crystal, system, functional, remark, n-type SBH (polarization away from the interface) [eV], Φn (P pointing toward the interface) [eV], Φp (P pointing away from the interface) [eV], p-type SBH (polarization into the interface) [eV]
shorted capacitor of wurtzite Al0.67Sc0.33N (0001) on Pt(111) and under Ti(0001), "8 cation planes thick, ordered alloy with zigzag chains of the rarer cation, fcc Pt and hcp Ti strained to fit the film, single domain, polarized toward the top interface", HSE06 band edges on the r²SCAN+rVV10 line-up, this method missed its lab check; an electrode reconstructed; an interface reacted, 1.84, 1.22, 2.05, 2.67
wurtzite Ga₀.₆₇Sc₀.₃₃N(0001) capacitor with Zr-terminated ZrB₂(0001) electrodes under short-circuit boundary conditions, "8 cation layers, ordered alloy with the minority cation in zigzag chains, AlB₂-structure ZrB₂ electrodes strained to the film's in-plane lattice, single domain", PBEsol on r²SCAN+rVV10 geometries, "the same calculation in HSE06 missed its lab check; an interface reacted; carriers spilled into the film in r2SCAN+rVV10, so barriers and fields reflect a pinned band edge, not the interface", -0.32, 1.40, 3.36, 1.65
"TaN/o-Hf₀.₅Zr₀.₅O₂/TaN stack in short circuit ((001)-oriented Pca2_1 film, Ta-terminated (111) electrodes)", "8 cation planes thick, ordered alloy, rock-salt TaN strained to fit the film, abrupt single-domain model, polarization counted from cubic fluorite, with 1/2 O removed and 1/2 F added for each outermost cation at its top interface, polarized toward the top interface", TASK on r²SCAN+rVV10 geometries, the same calculation in HSE06 missed its lab check; an electrode reconstructed, 1.10, 1.92, 4.25, 3.43
"TiN/o-Hf₀.₅Zr₀.₅O₂/TiN stack in short circuit ((001)-oriented Pca2_1 film, Ti-terminated (111) electrodes)", "N = 8 cation planes, ordered alloy, strained rock-salt TiN fitted to the film, atomically sharp single-domain model, polarization referenced to cubic fluorite, W replacing the electrode metal in the plane touching the top interface, polarization directed away from the top interface", PBEsol with a finer k-mesh on r²SCAN+rVV10 geometries, the same calculation in HSE06 missed its lab check; the film became distorted at an interface, 1.12, 0.29, 2.89, 3.71
"w-Al₀.₆₇Sc₀.₃₃N(0001) capacitor (Nb(111) electrodes, shorted, V = 0)", "t = 8 cation layers, ordered zigzag chains of minority cations, bcc Nb strained to film, monodomain, abrupt interfaces", TASK on r²SCAN+rVV10 geometries, the same calculation in HSE06 missed its lab check; the electrode is strained by up to 5.3%, 1.40, 1.18, 2.52, 2.74
slab of Pca2_1 Hf₀.₅Zr₀.₅O₂(111) in contact on both sides with the (111) surface of short-circuited platinum electrodes, "6 cation planes thick, ordered alloy, fcc Pt strained to fit the film, abrupt single-domain model, polarization counted from cubic fluorite, with 1/2 O added for each outermost cation at its top interface, polarized toward the top interface", LDA on r²SCAN+rVV10 geometries, the same calculation in HSE06 missed its lab check; an electrode reconstructed; the film became distorted at an interface, 2.27, 3.11, 1.75, 0.90
wurtzite Ga₀.₆₇Sc₀.₃₃N(0001) film sandwiched between Si-terminated CoSi₂(111) electrodes under short-circuit conditions, "8 cation planes, ordered alloy with zigzag chains of the minority cation, fluorite-type CoSi₂ strained to the film, abrupt single-domain model", HSE06 band edges on the r²SCAN+rVV10 line-up, this method missed its lab check, 1.19, 1.86, 3.13, 2.47